Simulation summary

CdZnTe<sub>2</sub> (I-42d); DFT-HSE06; theoretical direct band gap: 1.88 eV
HfNb2C2 (Immm); r²SCAN, intrinsic part, bands filled at 300 K; r2SCAN spin Hall conductivity with spin polarization parallel to the spin current: 273 ħ/e S/cm; spin Hall conductivity σ<sub>SH</sub> from the r2SCAN meta-GGA: -569 ħ/e S/cm